{"compound": "Ir1 Na4 O6 Ru1", "space_group": "C2", "system": "under an applied pressure of 6 GPa", "method": "r2SCAN+rVV10", "maximum atom-resolved spin moment [μ_B]": 1.667}
{"compound": "Cs1 F7 Mn1 Zr1", "space_group": "Cmcm", "method": "PBE+U", "maximum atom-resolved spin moment [μ_B]": 4.700}
{"compound": "As4 Ti1 V1", "space_group": "Pnnm", "method": "PBE", "maximum atom-resolved spin moment [μ_B]": 0.090}
{"compound": "Mn1 O6 Sr2 Ti1", "space_group": "P4/mmm", "method": "PBE", "remark": "not the ground state", "maximum atom-resolved spin moment [μ_B]": 2.623}